Calculated properties

When Ti<sub>3</sub>Ni [Cmcm] is calculated with r2SCAN, the electrons per atom (filled shells, Ti 3d) is 3.0, the band centre from the Fermi level (filled shells, Ti 3d) is -1.52 eV, the electrons per atom (filled shells, Ni 3d) is 8.8 and the band centre from the Fermi level (filled shells, Ni 3d) is -2.53 eV.

We ran r2SCAN on Y<sub>5</sub>Ge<sub>3</sub>C [P6<sub>3</sub>/mcm] and found that its electrons per atom (filled shells, Y 4d) is 1.9, its electrons per atom (filled shells, Ge 4s) is 1.4, its band centre from the Fermi level (filled shells, Ge 4s) is -8.03 eV, its electrons per atom (filled shells, Ge 4p) is 3.2, its band centre from the Fermi level (filled shells, Ge 4p) is -1.80 eV and its electrons per atom (filled shells, C 2p) is 3.3.

We ran r2SCAN on Fe<sub>3</sub>Rh<sub>4</sub>Zn [Pmmm] and found that its electrons per atom (filled shells, Fe 3d) is 6.4, its band centre from the Fermi level (filled shells, Fe 3d) is -4.08 eV, its electrons per atom (filled shells, Rh 4d) is 8.5, its band centre from the Fermi level (filled shells, Rh 4d) is -3.02 eV, its electrons per atom (filled shells, Zn 3d) is 10 and its band centre from the Fermi level (filled shells, Zn 3d) is -7.18 eV.

We ran r2SCAN on BaIrAl6 [P4/mmm] and found that its electrons per atom (filled shells, Ba 5p) is 5.9, its band centre from the Fermi level (filled shells, Ba 5p) is -13.15 eV, its electrons per atom (filled shells, Ir 5d) is 8.3, its band centre from the Fermi level (filled shells, Ir 5d) is -2.93 eV, its electrons per atom (filled shells, Al 3p) is 2.2 and its band centre from the Fermi level (filled shells, Al 3p) is -2.97 eV.

When La4Co3MnO12 [P-1] is calculated with r²SCAN+U, the electrons per atom (filled shells, La 5d) is 1.1, the band centre from the valence band top (filled shells, La 5d) is -3.52 eV, the electrons per atom (filled shells, La 4f) is 0.2, the band centre from the valence band top (filled shells, La 4f) is -2.57 eV, the electrons per atom (filled shells, Co 3d) is 7.0 and the band centre from the valence band top (filled shells, Co 3d) is -3.43 eV.

We ran r²SCAN+rVV10 on C12H12O4 [C2/m] and found that its electrons per atom (filled shells, C 2p) is 2.6, its band centre from the valence band top (filled shells, C 2p) is -4.05 eV, its electrons per atom (filled shells, H 1s) is 0.7, its band centre from the valence band top (filled shells, H 1s) is -5.26 eV, its electrons per atom (filled shells, O 2p) is 4.4 and its band centre from the valence band top (filled shells, O 2p) is -3.36 eV.

We ran r2SCAN on Ag<sub>3</sub>GeF<sub>7</sub> [Cm] and found that its electrons per atom (filled shells, F 2p) is 5.6 and its band centre from the valence band top (filled shells, F 2p) is -4.50 eV.

When RhPt<sub>3</sub>In [Cmcm] is calculated with r2SCAN, the electrons per atom (filled shells, Rh 4d) is 8.3, the band centre from the Fermi level (filled shells, Rh 4d) is -2.33 eV, the electrons per atom (filled shells, Pt 5d) is 9.0, the band centre from the Fermi level (filled shells, Pt 5d) is -3.32 eV, the electrons per atom (filled shells, In 5s) is 1.1 and the band centre from the Fermi level (filled shells, In 5s) is -7.03 eV.